First-principles data

When sodium lithium vanadium oxide (Na$_{2}$LiVO$_{4}$) [Pmn2$_{1}$, orthorhombic] is calculated with r²SCAN, the average volume per atom is 13 Å³/atom.

When cesium chromium tin chloride (Cs$_{3}$Cr$_{2}$SnCl$_{9}$) [C2, monoclinic] is calculated with r2SCAN+U+rVV10, the average volume per atom is 28 Å³/atom.

When intermetallic V$_{4}$WMo$_{4}$ [I4/mmm, tetragonal] is calculated with r²SCAN, the average volume per atom is 14 Å³/atom.

When Sc6C3As [P21/m] is calculated with r²SCAN, the average volume per atom is 16 Å³/atom.

When Cs2SrCaBi2 [P-4m2] is calculated with r2SCAN+rVV10, the average volume per atom is 47 Å³/atom.

When intermetallic Ta$_{4}$Nb$_{4}$Ru [I4/mmm, tetragonal] is calculated with r²SCAN, the average volume per atom is 17 Å³/atom.

When intermetallic ScTiCu$_{4}$Al$_{2}$ [I4$_{1}$/amd, tetragonal] is calculated with r²SCAN, the average volume per atom is 14 Å³/atom.

We ran r²SCAN on intermetallic Sr$_{2}$CuZnGa$_{2}$ [Ibam, orthorhombic] and found that its average volume per atom is 24 Å³/atom.

When Sc5Co2PtIn2 [P4/mbm] is calculated with r²SCAN, the average volume per atom is 19 Å³/atom.

When rubidium cerium zinc fluoride (Rb$_{2}$CeZn$_{3}$F$_{12}$) [R-3m, rhombohedral] is calculated with r²SCAN, the average volume per atom is 15 Å³/atom.

We ran r²SCAN on intermetallic FeCo$_{5}$Al$_{6}$ [Cmmm, orthorhombic] and found that its average volume per atom is 11 Å³/atom.

We ran r2SCAN+U+rVV10 on NiTeO$_{4}$ [P2/m, monoclinic] and found that its average volume per atom is 12 Å³/atom.

When intermetallic CaIr$_{4}$Sn$_{6}$ [I-42m, tetragonal] is calculated with r²SCAN, the average volume per atom is 22 Å³/atom.

We ran r²SCAN on barium strontium silicide (BaSrSi) [P4/nmm, tetragonal] and found that its average volume per atom is 37 Å³/atom.

When C$_{8}$H$_{20}$AlNO [P-1, triclinic] is calculated with r2SCAN+rVV10, the average volume per atom is 8 Å³/atom.

We ran r²SCAN on silver bismuth molybdenum oxide (AgBiMoO$_{5}$) [C2/c, monoclinic] and found that its average volume per atom is 19 Å³/atom.

When intermetallic Y$_{6}$CoIn$_{2}$ [Imm2, orthorhombic] is calculated with r²SCAN, the average volume per atom is 28 Å³/atom.

We ran r²SCAN on lanthanum tin oxide (La$_{5}$Sn$_{3}$O) [I4/mcm, tetragonal] and found that its average volume per atom is 31 Å³/atom.

We ran r²SCAN on intermetallic Mg$_{2}$PdIn$_{2}$ [I4/mmm, tetragonal] and found that its average volume per atom is 21 Å³/atom.

We ran r²SCAN on Y$_{10}$Si$_{3}$Se$_{7}$ [C2/m, monoclinic] and found that its average volume per atom is 24 Å³/atom.

When intermetallic YPd$_{2}$Zn$_{9}$ [I4$_{1}$/amd, tetragonal] is calculated with r²SCAN, the average volume per atom is 15 Å³/atom.

When magnesium cobalt phosphide (MgCo$_{2}$P) [Pnma, orthorhombic] is calculated with r²SCAN, the average volume per atom is 12 Å³/atom.

We ran r²SCAN on lead dysprosium copper selenide (PbDyCuSe$_{3}$) [Pnma, orthorhombic] and found that its average volume per atom is 24 Å³/atom.

We ran r²SCAN on intermetallic La$_{5}$Sn [C2/m, monoclinic] and found that its average volume per atom is 34 Å³/atom.

When rubidium indium tin chloride (RbInSn$_{2}$Cl$_{6}$) [C2/c, monoclinic] is calculated with r2SCAN+rVV10, the average volume per atom is 31 Å³/atom.

We ran r2SCAN+rVV10 on IrAsBr$_{2}$ [P3m1, trigonal] and found that its average volume per atom is 24 Å³/atom.

We ran r²SCAN on strontium palladium germanide (Sr$_{2}$Pd$_{6}$Ge) [C2/m, monoclinic] and found that its average volume per atom is 19 Å³/atom.

When intermetallic NbWMo$_{2}$ [Immm, orthorhombic] is calculated with r²SCAN, the average volume per atom is 16 Å³/atom.

We ran r²SCAN on Rb2AgGdF6 [Fm-3m] and found that its average volume per atom is 19 Å³/atom.

We ran r2SCAN+rVV10 on rubidium thallium gallium bromide (Rb$_{2}$Tl$_{3}$GaBr$_{6}$) [C2/m, monoclinic] and found that its average volume per atom is 36 Å³/atom.

When Cs3Pa2UAs6 [C2/m] is calculated with r2SCAN+rVV10, the average volume per atom is 33 Å³/atom.

We ran r²SCAN on Fe6Si2B [P-62m] and found that its average volume per atom is 11 Å³/atom.